DFT results

Within PET-MAD-S 1.6 (machine-learned potential), a neutral missing Al atom (v_Al) (4-fold site) in Y₂Pt₄Al₃Ge (P-4m2, tetragonal) (30-atom cell, from the pure elements) is found to have a defect formation enthalpy ΔHf of 1.8 eV.
ordered CdS₀.₂Se₀.₈(100) (Immm, orthorhombic) (3.9 Å film) was studied in r²SCAN, where its average nearest-neighbor distance ⟨dNN⟩ equals 2.568 Å, its extent of the slab's atomic coordinates along the surface normal equals 5.201 Å and its minimum atomic pair distance r_min equals 2.485 Å.
Within HSE06, As substituting for Te (site 2 of 3) in Cd8Se3Te5 (Cm) (1 in 10) is found to have a computed largest eigenvalue gap in the neighborhood of the Fermi level of 1.145 eV and a computed energy gap between occupied and unoccupied states of 0.000 eV.
A (10-11) film of Cr₂Pd₂C (about 7 Å thick (on the ordered crystal's own axes), with Ti for the outermost Cr) was studied in HSEsol, where its electronic density of states near the Fermi level (within about 0.2 eV) equals 0.531 states/eV per atom.
Within HSE06, Se substituting for Te (next to 3 Ge and 3 Sc) in a sheet of ScGeTe3 (1 in 12) is found to have an electron work function of 5.5 eV.
Within r2SCAN+D3(BJ)+SOC, Sc at the Ti position (Sc_Ti) in ordered Hf₀.₇₅Ti₀.₂₅Al₂ (R3m, rhombohedral) (1 in 4) is found to have an electronic density of states near the Fermi level (within about 0.4 eV) of 0.350 states/eV per atom.
A neutral Ta-on-Hf antisite (site 6 of 7) in Hf7TaC6N2 (Cm) (48-atom cell, from the pure elements) was studied in GAM (remark: doubtful: it includes the strain energy of another functional's geometry), where its defect formation enthalpy ΔHf equals 0.6 eV.
Within SevenNet-l3i5 (machine-learned potential), Sr at the Ca position (Sr_Ca) in CaAg₂Se₂ (P-3m1, trigonal) (1 in 6) is found to have a substitution energy E_sub of -0.1 eV.
Within r2SCAN+rVV10, HgCoC₄N₄Se₄ (P1, triclinic) is found to have a computed largest eigenvalue gap in the neighborhood of the Fermi level of 1.813 eV and a computed energy gap between occupied and unoccupied states of 1.813 eV.
Within HSE06, NbPt₃Al₂ (P4/mmm, tetragonal) is found to have an electronic density of states near the Fermi level (within about 0.2 eV) of 0.329 states/eV per atom.
Within PBEsol, Ge substituting for Al in a sheet of MgAl2Se4 (1 in 8) (remark: doubtful: the moment doesn't fit the electron count, so bands are partly filled on this k-mesh) is found to have a total spin magnetic moment of the cell of 0.556 Bohr magnetons and a max. atomic spin moment ms of 0.107 Bohr magnetons.
Co₇IrGe₈ (R3, rhombohedral) was studied in SevenNet-0 (machine-learned potential), where its transverse elastic wave velocity in the polycrystal equals 1.825 km s⁻¹ and its Debye characteristic temperature from elastic data equals 261.8 K.